{"formula": "monoclinic CsKAg2ZrS4", "sg": "No. 3", "xc": "rSCAN", "remark": "doubtful: it includes the strain energy of another functional's geometry", "E_form [eV atom⁻¹]": -1.21}
{"formula": "rhombohedral Cs2KInCl6", "sg": "No. 148", "xc": "MS2", "remark": "doubtful: it includes the strain energy of another functional's geometry", "E_form [eV atom⁻¹]": -1.85}
{"formula": "tetragonal Cs2AuBr", "sg": "No. 123", "xc": "WC", "E_form [eV atom⁻¹]": -1.04}
{"formula": "NaRh3B", "sg": "P6/mmm", "xc": "r2SCAN+SOC", "E_form [eV atom⁻¹]": -0.09}
{"formula": "orthorhombic Li3NbSe2Te2", "sg": "No. 35", "xc": "SevenNet-0 (machine-learned potential)", "E_form [eV atom⁻¹]": -0.83}
{"formula": "La2PtSe", "sg": "R-3m", "xc": "LDA", "E_form [eV atom⁻¹]": -1.50}
{"formula": "tetragonal Ag2ZnBr4", "sg": "No. 82", "xc": "HSE", "E_form [eV atom⁻¹]": -0.80}
{"formula": "tetragonal Ti2NbTe2", "sg": "No. 139", "xc": "HSE06+D3(BJ)", "E_form [eV atom⁻¹]": -0.68}
{"formula": "tetragonal Ba4AuGa", "sg": "No. 123", "xc": "SG4", "E_form [eV atom⁻¹]": -0.34}
{"formula": "LaAuCu4", "sg": "F-43m", "xc": "PET-OMat-S (machine-learned potential)", "E_form [eV atom⁻¹]": -0.27}
{"formula": "tetragonal Ca2RhAuN", "sg": "No. 123", "xc": "PET-OMat-S (machine-learned potential)", "E_form [eV atom⁻¹]": -0.77}
{"formula": "cubic Sr2LaNbO6", "sg": "No. 225", "xc": "MACE-MPA-0+D3(BJ) (machine-learned potential)", "E_form [eV atom⁻¹]": -3.08}
{"formula": "trigonal Hf2TiS4Se2", "sg": "No. 156", "xc": "SevenNet-l3i5+D3(BJ) (machine-learned potential)", "E_form [eV atom⁻¹]": -1.49}
{"formula": "In2Al5As4Sb3", "sg": "R3m", "xc": "GGA-PBEsol", "E_form [eV atom⁻¹]": -0.21}
{"formula": "monoclinic Ta2NbAsP2", "sg": "No. 9", "xc": "PET-MAD-S 1.6 (machine-learned potential)", "E_form [eV atom⁻¹]": -0.92}
{"formula": "monoclinic Ag2CdGeSeTe3", "sg": "No. 8", "xc": "PET-MAD-S 1.6 (machine-learned potential)", "E_form [eV atom⁻¹]": -0.25}